First-principles data

ZnHgSSe (11-20) [P3m1, No. 156], 4.1 Å film; optB88-vdW; electron affinity: 4.13 eV
B3 ZnO (110), 9.7 Å film; HSE06@PBE; electron affinity: 4.73 eV [experiment: ZnO (P63mc): electron affinity 4.2 eV]
AlSrGeH (11-20) [P3m1, No. 156], 4.2 Å film; optB88-vdW; electron affinity: 3.35 eV
CrOBr [Pmmn, No. 59], 2D slab, 2 layers; rev-vdW-DF2; electron affinity: 4.94 eV
Na3As-type Li₃P (11-20), 8.5 Å film; PBE+D3; electron affinity: 3.09 eV
iron aluminum fluoride (FeAlF₅) [Immm, No. 71], (100) face, 5.4 Å film; vdW-DF-C09; electron affinity: 4.70 eV
tin oxide (SnO₂) [P-3m1, No. 164], 2D slab, 3 layers; HSE06@PBE; electron affinity: 5.97 eV [experiment: SnO2 (P42/mnm): electron affinity 4.8 eV]
Ca₂NH (11-20) [P-3m1, No. 164], 5.3 Å film; PBEsol+D3; electron affinity: 1.82 eV
1T-HfSe₂, 2D slab, 1 layer; PBE; electron affinity: 4.95 eV
magnesium cadmium zinc oxide (MgCdZn₂O₄) [P3m1, No. 156], (11-20) face, 5.0 Å film; PBEsol; electron affinity: 4.24 eV
yttrium scandium aluminum nitride (YSc₂AlN₄) [R3m, No. 160], (11-20) face, 8.0 Å film; PBE; electron affinity: 1.97 eV
Zn5SeTe4 [I-4], (100) surface, 4.7 Å film; HSE06@PBE; electron affinity: 3.32 eV
Pt₃SSe₅ [Cm, No. 8], 2D slab, 1 layer; rev-vdW-DF2 (remark: doubtful); electron affinity: 4.61 eV
HfZrO4 [Pc], (010) surface, 15.0 Å film; LDA; electron affinity: 3.85 eV
Ga3AlAs4 [Cm], (010) surface, 6.1 Å film; HSE06@PBE; electron affinity: 4.23 eV
LuAlO3 [R3c], (11-20) surface, 10.5 Å film; PBE; electron affinity: 2.58 eV